First-principles data

Mn/W2N(001) (single adatom, clean surface, tetragonal β-Mo2N structure type), including any reaction with the surface
functional: r2SCAN+rVV10
remark: this method missed its lab check; it reacts with the surface, and a lower structure may well be missing; the slab's magnetism may be an artefact; the surface is metastable, as it has a lower form
energy required to remove the adatom from the surface to vacuum as a free atom: 3.82 eV

single Nb adatom on β-Si3N4(10-10) with 4.5 NH2 and 4.5 NH per nm², unreacted with the surface
functional: rev-vdW-DF2
remark: the same calculation in r2SCAN+rVV10 missed its lab check; rests on an intact structure that is metastable against reacting with the surface; the program warned about an electronic state
energy required to remove the adatom from the surface to vacuum as a free atom: 1.82 eV

single Ni adatom on bare CoSi2(111), ending in a Si-Co-Si trilayer, unreacted with the surface
functional: r2SCAN+rVV10
remark: this method missed its lab check
energy required to remove the adatom from the surface to vacuum as a free atom: 5.75 eV

single Mg adatom on clean RuO2(110), unreacted with the surface
functional: RPBE
remark: the same calculation in r2SCAN+rVV10 missed its lab check; the slab's magnetism may be an artefact
energy required to remove the adatom from the surface to vacuum as a free atom: 2.51 eV

isolated Mn adatom on O-terminated TiN(111) (a full O monolayer in place of the next N layer), unreacted with the surface
functional: PBEsol
remark: the same calculation in r2SCAN+rVV10 missed its lab check; an idealized termination
energy required to remove the adatom from the surface to vacuum as a free atom: 3.02 eV

a single Ag adatom on W(110), with half a layer of O in threefold hollows (2×1), unreacted with the surface
functional: RPBE
remark: the same calculation in r2SCAN+rVV10 missed its lab check
energy required to remove the adatom from the surface to vacuum as a free atom: 1.62 eV

single rhenium atom on the (111) face of aluminum, unreacted with the surface
functional: RPBE
remark: the same calculation in r2SCAN+rVV10 missed its lab check
energy required to remove the adatom from the surface to vacuum as a free atom: 3.85 eV

single Zn adatom on clean TiC(100), unreacted with the surface
functional: PBEsol
remark: the same calculation in r2SCAN+rVV10 missed its lab check
energy required to remove the adatom from the surface to vacuum as a free atom: 0.38 eV

isolated Nb atom on bare Si(100) with tilted surface dimers in p(2×2) order, unreacted with the surface
functional: rev-vdW-DF2
remark: the same calculation in r2SCAN+rVV10 missed its lab check; the intact adatom is only metastable; the program warned about an electronic state
energy required to remove the adatom from the surface to vacuum as a free atom: 6.17 eV

one aluminum atom adsorbed on a 1T-phase HfS2 monolayer, unreacted with the surface
functional: PBEsol
remark: the same calculation in r2SCAN+rVV10 missed its lab check
energy required to remove the adatom from the surface to vacuum as a free atom: 2.85 eV

a single Zn adatom on hydroxylated monoclinic HfO2(-111), with 2.3 terminal OH and 2.3 bridging OH per nm², unreacted with the surface
functional: r2SCAN+rVV10
remark: this method missed its lab check
energy required to remove the adatom from the surface to vacuum as a free atom: 0.47 eV

a single Al adatom on bare C54-TiSi2(001), unreacted with the surface
functional: RPBE
remark: the same calculation in r2SCAN+rVV10 missed its lab check; rests on an intact structure that is metastable against reacting with the surface; the thin slab distorts; the surface is metastable, as it has a lower form
energy required to remove the adatom from the surface to vacuum as a free atom: 2.75 eV